Q: What does PBEsol give for ordered Ta0.25Nb0.75Bi (Pmm2)?
A: The formation energy per atom is 0.38 eV atom⁻¹.

In experiments on H2 Sr1 (Pnma), the formation enthalpy is -43.1 kcal/mol, or -0.623 eV/atom (298.15 K).
Q: What does PBE give for H2 Sr1 (Fm-3m)?
A: The formation energy per atom is -0.52 eV atom⁻¹.

Task: estimate the revPBE result for SrAg4Bi2 (R-3m).
Answer: formation energy per atom -0.24 eV atom⁻¹

Task: estimate the MACE-MPA-0 (machine-learned potential) result for Ca2PbSnO6 (C2/m).
Answer: formation energy per atom -2.12 eV atom⁻¹

Task: estimate the PET-OMAD-S (machine-learned potential) result for Cd4SSe2Te (C2/m).
Answer: formation energy per atom -0.42 eV atom⁻¹

Q: What does PBE give for ordered In0.5Ga0.5Se0.25Te0.75 (Fmm2) (remark: doubtful: it includes the strain energy of another functional's geometry)?
A: The formation energy per atom is -0.32 eV atom⁻¹.

Q: What does RPBE give for ordered In0.5Ga0.5Sb (P3m1) (remark: doubtful: it includes the strain energy of another functional's geometry)?
A: The formation energy per atom is -0.15 eV atom⁻¹.

Task: estimate the MACE-MPA-0 (machine-learned potential) result for Cu1 La1 Pb1 (P6_3/mmc).
Answer: formation energy per atom -0.41 eV atom⁻¹

Task: estimate the LDA result for S10 Sn4 Zr1 (P-3m1) (remark: doubtful: it includes the strain energy of another functional's geometry).
Answer: formation energy per atom -0.74 eV atom⁻¹

Task: estimate the revPBE result for Ba2 Nb1 Te6 Ti1 (P-3m1) (remark: doubtful: it includes the strain energy of another functional's geometry).
Answer: formation energy per atom -0.94 eV atom⁻¹

Task: estimate the LDA result for O2 Sc2 Se1 (I4/mmm).
Answer: formation energy per atom -3.20 eV atom⁻¹

Task: estimate the PBE result for In1 Na1 O6 Zr2 (P4/mmm) (remark: doubtful: it includes the strain energy of another functional's geometry).
Answer: formation energy per atom -2.40 eV atom⁻¹

Experimentally, SiC (phase not stated) has a formation enthalpy of -65 kJ/mol (298 K).
Task: estimate the PBE result for 21R-SiC (R3m) (remark: doubtful: it includes the strain energy of another functional's geometry).
Answer: formation energy per atom -0.22 eV atom⁻¹

Q: What does PBE+U give for CdMnNb2O7 (Ima2)?
A: The formation energy per atom is -2.54 eV atom⁻¹.

Task: estimate the LDA result for Ni1 Pt1 Te2 (P-3m1) (remark: doubtful: it includes the strain energy of another functional's geometry).
Answer: formation energy per atom -0.21 eV atom⁻¹

Q: What does PBE+U give for As2 Ca2 Ni1 O8 (C2/m)?
A: The formation energy per atom is -2.26 eV atom⁻¹.

Measurements on CdBr2 (R-3m) find a formation enthalpy of -316.2 kJ/mol (298 K).
Task: estimate the PET-OMat-S+D3(BJ) (machine-learned potential) result for CdCl2-type CdBr2.
Answer: formation energy per atom -1.12 eV atom⁻¹

Q: What does WC give for Ga2 Ge2 Se5 (P-3m1) (remark: doubtful: it includes the strain energy of another functional's geometry)?
A: The formation energy per atom is -0.36 eV atom⁻¹.

Q: What does PET-OMat-S (machine-learned potential) give for As1 B1 Ga1 Sb1 (R3m)?
A: The formation energy per atom is 0.22 eV atom⁻¹.

Task: estimate the r²SCAN result for N5 Nb1 Ti4 (I4/m).
Answer: formation energy per atom -1.82 eV atom⁻¹

Task: estimate the PBEsol result for Nb1 O6 Sr2 Ti1 (P4/mmm).
Answer: formation energy per atom -3.15 eV atom⁻¹

Task: estimate the SCAN result for a sheet of CrCl3 (remark: doubtful: it includes the strain energy of another functional's geometry).
Answer: formation energy per atom -1.57 eV atom⁻¹

Q: What does PBEsol give for Al1 Bi1 O3 (R3m)?
A: The formation energy per atom is -2.16 eV atom⁻¹.

Task: estimate the PBEsol result for Al2 As3 Ga1 (Cm) (Cm ordering, 39% unlike pairs).
Answer: formation energy per atom -0.39 eV atom⁻¹

Task: estimate the PET-OMat-S (machine-learned potential) result for B1 N2 Sc1 (P-6m2) (remark: doubtful: it includes the strain energy of another functional's geometry).
Answer: formation energy per atom 0.09 eV atom⁻¹

Q: What does PBEsol give for ordered AlSb0.5As0.5 (P-4m2)?
A: The formation energy per atom is -0.24 eV atom⁻¹.

Task: estimate the vdW-DF-C09 result for Mo1 S5 V1 (I4mm).
Answer: formation energy per atom -0.32 eV atom⁻¹

Task: estimate the PET-OMat-S (machine-learned potential) result for Ni2GeSi (Pmm2).
Answer: formation energy per atom -0.26 eV atom⁻¹

Q: What does AM05 give for KSrFe4As4 (C2/m)?
A: The formation energy per atom is -0.38 eV atom⁻¹.

Q: What does r²SCAN give for C4 Si3 Ti1 (Cm)?
A: The formation energy per atom is 0.41 eV atom⁻¹.

Task: estimate the PET-OMat-S (machine-learned potential) result for Au1 Ge2 In1 Li4 (R-3m).
Answer: formation energy per atom -0.32 eV atom⁻¹

Q: What does SevenNet-l3i5 (machine-learned potential) give for ZnAg3 (P63/mmc)?
A: The formation energy per atom is -0.03 eV atom⁻¹.